Calculated properties

Calculations on NaMgP [P63mc] (+1.5% biaxial strain in the (0001) plane) with DFT-LDA (remark: without LO-TO splitting) yield a highest-frequency Γ mode without LO–TO splitting of 352 cm⁻¹.